The 24 In atoms in amorphous-phase InGaZnO₄ (defect-free, quenched sample 3) was studied in r²SCAN with semicore states (remark: such values missed their lab check, which had only other elements; a learned potential made the glass), where its site-averaged absolute value of C_Q for ¹¹⁵In (all In sites) equals 219 MHz, its mean abs(C_Q) of ¹¹⁵In (12 sites, In–O CN = 5) equals 215 MHz and its mean abs(C_Q) of ¹¹⁵In (12 sites, In–O CN = 6) equals 222 MHz.

Within r²SCAN+rVV10, the band of the symmetric Sn-H stretch of SnH3 bonded to Ge (one mode per cell) at the reacting site after the step SnH4(g) → SnH3* + H* (at the two atoms of one dimer (bare Ge and bare Ge)) on Si(001)-(2×1):H surface (termination intact outside the sites involved) (2.4 nm² cell) (remark: the product may have lower forms) is found to have an average bond length for the stretching mode of 1.712 Å and a Cartesian interatomic force constant along the bond of 12.6 eV/Å².

the decomposition of surface-bound HCHO to surface-bound HCO and H on Ir(111) with 3.9 coadsorbed CH per nm² (1.03 nm² cell) was studied in r²SCAN+rVV10//rev-vdW-DF2 (remark: the same calculation in rev-vdW-DF2 missed its lab check on clean surfaces' barriers; the saddle is mainly another motion than the bond's breaking), where its forward barrier E_a,fwd, referenced to the adsorbed reactant equals 0.11 eV and its activation energy of the reverse reaction from the separately adsorbed products equals 0.78 eV.

the reaction 2 NiCp2(g) + SiH4(g) → Ni2Si(s) + 4 CpH(g) was studied in ωB97M-V with measured sublimation enthalpies and rev-vdW-DF2's formation energy of the solid (remark: this method missed its lab check), where its reaction enthalpy at 298 K equals -3.34 eV.

Cl trapped at a vacancy in Ru (P63/mmc) (vacancies in equilibrium, under 1 bar each of HCl and H2, if no compound forms) was studied in r²SCAN+rVV10 on rescaled r²SCAN geometries (remark: not checked against measurements), where its log₁₀ solubility of Cl (Cl/host atomic ratio) at 100 °C equals -65.3, its log₁₀ solubility of Cl (Cl/host atomic ratio) at 400 °C equals -38.2 and its log₁₀ solubility of Cl (Cl/host atomic ratio) at 800 °C equals -25.6.

the C11b WSi2(110) / 7.1 O atoms per nm² / C11b WSi2(110) junction (listed from the bottom up, close-packed rows parallel) was studied in PBEsol (remark: the same calculation in r2SCAN missed its lab check; an idealized interface; a lower structure may exist), where its minimum work of separation equals 2.39 J m⁻².

Within RPBE, RuAl (CsCl prototype), Σ3 (112)[1-10] symmetric tilt grain boundary, Al on Ru site (one antisite atom per 0.87 nm²) (remark: not checked against measurements) is found to have a minimum segregation energy over all sites, relative to a substitutional site in bulk RuAl (negative if bound) of -0.64 eV.

gaseous GaMe2(SiH3)⁺ (doublet, cation of: dimethyl(silyl)gallium) was studied in ωB97X-D3(BJ), where its distance between the central Ga atom and a coordinating C atom equals 1.929 Å, its R_Ga–Si equals 2.739 Å, its C-Ga-C bond angle equals 155 °, its narrowest C–Ga–Si angle equals 101 ° and its ∠(C–Ga–Si)_max equals 103 °.

Within LAK on r²SCAN geometries, an O atom (bonded to 1 In, 1 Ga and 2 Zn; 3.40 Å from the defect) at an O vacancy (charge +2; the missing O was bonded to 1 In and 2 Ga; nearest metals Ga at 2.3 Å, In at 2.3 Å, Ga at 2.8 Å, Ga at 3.2 Å and Ga at 3.2 Å) in amorphous In-Ga-Zn oxide (In:Ga:Zn = 1:3:2) (remark: such values missed their lab check; a learned potential made the glass) is found to have a ¹⁷O C_Q of -2.81 MHz.

Within transition-state theory on RPBE//r²SCAN+rVV10, the ligand transfer F* + Hhfac → hfac* + HF, which hands hfac to a top Al atom (originally bonded to 2 O and 2 F) on fluorinated α-Al₂O₃(0001) with 10.2×10¹⁴ F/cm² (1.37 nm² cell) (remark: r2SCAN+rVV10 missed its lab check on barriers; the starting site has a lower form) is found to have a log10 of the rate per vacant site in s⁻¹ for barrier crossing from the gas phase, 1 Torr and 150 °C of -14.7, a log10 of the rate per vacant site in s⁻¹ for barrier crossing from the gas phase, 1 Torr and 250 °C of -12.2 and a log10 of the rate per vacant site in s⁻¹ for barrier crossing from the gas phase, 1 Torr and 350 °C of -10.5.

Substitutional Cu on the Hf site in baddeleyite-type hafnia (charge -1, spin 1, about C1 symmetry, nucleus: Cu with 6 O at 1.92 to 2.31 Å, part of the defect and with the most spin) was studied in PBEsol on HSE06 geometries (remark: not checked against measurements; the ground state is unsure), where its ⁶³Cu quadrupole coupling constant C_Q equals -5.03 MHz.

Within HSE06, Co on Ga's site in wurtzite GaN (P63mc) (charge 0, spin 2, about Cs symmetry, nucleus: Ga with 4 N at 1.94 to 1.96 Å, 3.18 Å from the atom with the most spin, mean of 2 alike) is found to have a ⁶⁹Ga quadrupole coupling constant of 3.13 MHz, a quadrupolar asymmetry parameter η_Q of 0.12, an integrated spin magnetization in the atom's Voronoi volume of 0.006 electrons, a site-projected net spin of p character (PAW sphere) of 0.003 electrons and a d-orbital spin population in the atom's PAW sphere of 0.003 electrons.

a free-standing (111) film of 3 cation layers cut from polar orthorhombic (Pca21) ZrO2 (polar axis c, with 4 H2O taken up on each face per 46 Å² cell) was studied in r²SCAN+rVV10 (remark: not checked against measurements), where its mean M–(μ_1-OH) distance on the P− side equals 2.13 Å, its ⟨q_Bader⟩ for OH coordinated by 1 cation on the negative polar face equals -0.68 e, its d_avg(OH–cation) for 2-fold coordination at the negative polar surface equals 2.21 Å, its avg. Bader partial charge of OH (bound to 2 cations, negative polar surface) equals -0.70 e, its mean Bader charge of H2O bound to no cations (at the polarization's negative face) equals -0.01 e and its mean M–(μ_1-H₂O) distance on the P− side equals 2.30 Å.

Within r²SCAN, amorphous gallium zinc oxide (5:1 Ga:Zn) with one O replaced by F (charge -1, as a fluoride ion, with two electrons trapped near it, with F bonded to Ga at 1.93 Å, Zn at 2.03 Å, Ga at 2.30 Å) (remark: a learned potential made the glass) is found to have a highest harmonic frequency from a partial Hessian of the defect atoms only of 445 1/cm and a Bader charge on that F atom of -0.81 e.

the gas-phase dissociation CuCp(CNMe)⁻ → Cu(CNMe) + Cp⁻ (CNMe: methyl isocyanide) was studied in ωB97M-V//ωB97X-D3(BJ) (remark: not checked against measurements; the ion is at best metastable; a dipole-bound anion wouldn't show in this basis), where its dissociation energy (T = 0 K) equals 1.89 eV.

the gas-phase dissociative ionization e⁻ + ZrCl3(NHMe) → ZrCl2(NHMe)⁺ + Cl + 2 e⁻ was studied in PBE0-D3(BJ)//ωB97X-D3(BJ) (remark: not checked against measurements), where its reaction threshold energy from thermochemistry at 0 K equals 11.86 eV.

the CoSi₂(111) slab with one Sc atom substituted at the Co site 0.7 Å below its Si-terminated surface (Sc relaxes off the site) was studied in RPBE on rescaled rev-vdW-DF2 geometries (remark: the same calculation in rev-vdW-DF2 missed its lab check on pure metals; the thin clean slab is slightly more stable with its upper planes slid; metastable, as a structure with a displaced host atom lies lower), where its ΔE for host + Sc(s) → host with Sc replacing one Co + Co(s, ferromagnetic) equals 0.66 eV.

interstitial Cl in a non-crystalline In-Ga-Zn mixed oxide (In:Ga:Zn = 1:1:4 by moles of metal) (mean over sites, Fermi level at the conduction band minimum, against ½Cl2) was studied in HSE06 (relaxed in HSE06) (remark: a learned potential made the glass; not checked against measurements), where its ΔE_f (charge -1) equals -1.18 eV.

the gas-phase dissociative electron attachment e⁻ + SiCpMe3 → SiCpMe2⁻ + CH3 was studied in r²SCAN-D4//ωB97X-D3(BJ) (remark: not checked against measurements), where its reaction threshold energy from thermochemistry at 0 K equals 2.47 eV.

Within transition-state theory on rev-vdW-DF2//r²SCAN+rVV10, MoO2Cl2 adsorbed on a full inhibitor layer of phenol (bound by phenol → C6H5O* + H*; 1.7 per nm²) on amorphous Si3N4 with 4.3 NH2 and 4.3 NH per nm² (1.16 nm² cell) (remark: not checked against measurements; one patch of a glass that a learned potential made; the slab has a lower form; with estimated vibrations) is found to have a k_B T² d ln k_des/dT for molecular desorption at 400 °C of 1.20 eV, a log10 of the rate coefficient for molecular desorption in s⁻¹ at 250 °C of 5.9, a log10 of the rate coefficient for molecular desorption in s⁻¹ at 400 °C of 8.5 and a log10 of the rate coefficient for molecular desorption in s⁻¹ at 550 °C of 10.1.

Within harmonic transition-state theory on rev-vdW-DF2, Al(CH₃)₂Cl* → Al(CH₃)₂* + Cl* on Rh(211) (remark: this method missed its lab check on barriers; it probably has a faster way to split) is found to have a log10 of the forward rate constant in s⁻¹ at 200 °C of 11.5, a log10 of the forward rate constant in s⁻¹ at 300 °C of 11.6, a log10 of the forward rate constant in s⁻¹ at 400 °C of 11.7, a log10 of the backward rate constant in site⁻¹ s⁻¹ at 300 °C and unit coverages of 7.7 and a log10 of the reactive sticking probability at 300 °C of 0.0.

Within B3LYP-D4/C-PCM, the first intermediate in the aqueous cleavage of the Si-N bond of Si(OH)2-NH in the ring Si(OH)2NH(SiH2NH)3 (a cluster model of silicon nitride) by acid hydrolysis with H3O⁺ (3 further explicit waters, etchant at 1 mol/L, associative path; at this point: adduct) is found to have a Si-N bond distance (bond to the leaving group) of 1.962 Å.

Within scalar-relativistic MP2, an isolated neutral S–Kr atom pair (lowest electronic state found, head-on collision, by centre-of-mass energy) (remark: not checked against measurements) is found to have an apsis of the collision at 1 eV of 2.461 Å, an apsis of the collision at 3 eV of 1.860 Å, an apsis of the collision at 10 eV of 1.574 Å, an apsis of the collision at 30 eV of 1.323 Å, an apsis of the collision at 100 eV of 1.040 Å and an apsis of the collision at 300 eV of 0.765 Å.

Within r²SCAN, polar orthorhombic ZrO₂ (space group 29) with a cation-site Si fraction of 3.12% (stress-free, one quasi-random Zr31SiO64 cell, single domain, axis 1 the long one and 3 along the polarization as counted from fluorite) (remark: not checked against measurements) is found to have a C11 of 309 GPa, a C22 of 372 GPa, a C33 of 376 GPa, a C23 of 126 GPa, a C13 of 93 GPa and a C12 of 118 GPa.

splitting of chemisorbed AlH₂Br into adsorbed AlH₂ and a bromine adatom on Al-terminated Al₃Ti(110) was studied in rev-vdW-DF2, where its d(Al–Br) at the transition state for the bond being cleaved equals 3.07 Å, its ν‡ (magnitude of the imaginary frequency, fixed slab) equals 40 1/cm, its q_ads(TS), net Bader charge equals -1.23 e and its ΔZPE‡ (forward) equals -0.03 eV.

GaN (wurtzite), B content 4.17% of cation sites ((0001) film at -1% biaxial strain, one quasi-random Ga46B2N48 cell) was studied in PBEsol (remark: the same calculation in HSE06 missed its lab check), where its computed band gap (counting any defect levels) equals 2.03 eV.

Interstitial Cu in Hf (P63/mmc) was studied in RPBE on r²SCAN geometries (remark: not checked against measurements), where its heat of solution of Cu from bulk copper equals 2.12 eV.

a substrate-free film of 9 cation planes cut parallel to (110) from a halite-type MgO crystal (Fm-3m) (bare) was studied in HSE06 on r²SCAN+rVV10 geometries (remark: not checked against measurements; the k-mesh can miss a band edge), where its electron affinity from the bulk CBM, averaged over both surfaces equals -0.28 eV.

Ti substituting for Si at the coincidence interface of C54 TiSi2(001) with bcc Ta(110) (substituting for Si 1.2 Å from the interface plane, one antisite atom per 1.18 nm², matched at 6:15 surface cells, rotated by 10.7°, Ta strained by 1.6% and 0.2%, with a the shortest axis and c the longest) was studied in r²SCAN (remark: not checked against measurements; an idealized interface, with no sites tried inside the Ta), where its ΔE_seg from a substitutional site in bulk TiSi₂ (negative = attractive) equals -1.76 eV.

The etch step (*O)3SiF + HF(g) → (*O)2SiF2 + *OH (HF breaking the Si-O back bond, with a neighbouring group of the surface as the proton's relay) on a-SiO₂ with 4.1 OH/nm² (at a site where one Si atom starts bonded to F at 1.59, O at 1.60, O at 1.63, O at 1.63 Å, 1.45 nm² cell) was studied in HSE06-D3(BJ)//r²SCAN+rVV10 (remark: not checked against measurements; one patch of a glass that a learned potential made; one site of one small amorphous model; the reference surface relaxed to a lower form; the surface is metastable, as it has a lower form), where its pre-reaction adsorption energy, negative for a bound state equals -0.59 eV, its E(product) − E(separated reactants) equals -1.38 eV and its product energy relative to the isolated reactants, at the most favourable site found equals -1.54 eV.

the reaction CO2* → CO* + O* on Si-terminated hexagonal MoSi2(10-11) was studied in harmonic transition-state theory on r²SCAN+rVV10//rev-vdW-DF2 (remark: the same calculation in rev-vdW-DF2 missed its lab check on barriers), where its log10 of the forward rate constant in s⁻¹ at 200 °C equals 9.8, its log10 of the forward rate constant in s⁻¹ at 300 °C equals 10.5, its log10 of the forward rate constant in s⁻¹ at 400 °C equals 11.1, its log10 of the backward rate constant in site⁻¹ s⁻¹ at 300 °C and unit coverages equals -0.2 and its log10 of the reactive sticking probability at 300 °C equals -0.4.

Within ωB97M-V/SMD//B3LYP-D4, HO₂⁻-induced Si–O scission in Si(OSiH₃)F₂-OSiH₃ (a cluster mimicking SiO₂) in aqueous medium via a pathway that preserves the reagent's O–O bond (3 further explicit waters, etchant at 1 mol/L, associative path) (remark: this method missed its lab check) is found to have a ΔE_el(separated reactants → reactant complex) of -36.5 kJ/mol, an electronic energy change from the separated reactants to the first intermediate (adduct) of -113.6 kJ/mol, a ΔE_el(TS2, Si–O formation) vs. separated reactants of -82.8 kJ/mol, an electronic energy ΔE of intermediate 2 (adduct) referenced to the free reactants of -91.7 kJ/mol, an electronic energy of the third transition state (3 hydrogen transfers) with respect to the isolated reactants of -53.0 kJ/mol and an E_el(INT3, adduct) − E_el(separated reactants) of -74.6 kJ/mol.